asymmetric 43.2° grain boundary (5 -8 4)/(-10 -2 1) (Σ35) in bcc W; r²SCAN + Landauer transport (remark: this method missed its lab check); areal resistance: 1.49 fΩ m²; mean electron reflectivity seen from the (5 -8 4) grain: 54.9 %; mean electron reflectivity seen from the (-10 -2 1) grain: 57.2 %; Landauer conductance per unit area: 0.3763 ×10¹⁵ S/m²
Σ21 (4-21)[11-2] symmetric tilt grain boundary in rock-salt TaC; r²SCAN + Landauer transport (remark: this method missed its lab check on pure metals' clean boundaries; may not be converged); areal resistance: 1.82 fΩ m²; mean electron reflection probability: 66.3 %; Landauer conductance per unit area: 0.3639 ×10¹⁵ S/m²